Calculated properties

When W thermal ALD on W(110) with WOF$_4$ as the precursor and H$_2$O as the co-reactant (doses: 10 Pa for 2 s then 100 Pa for 10 s, with 5 s purges) is calculated with a mean-field microkinetic model on r²SCAN+rVV10//rev-vdW-DF2 (worse than guessing on published processes) (remark: this model missed its lab check; saturation is unsure, as dense layers rebuild the surface; no growth of W, with solid W17O47 favoured; that may be false, as this functional puts deposition too far uphill), the net W GPC at 100 °C is 0.00 atoms/nm², the net W GPC at 300 °C is 0.00 atoms/nm² and the net W GPC at 400 °C is 0.00 atoms/nm².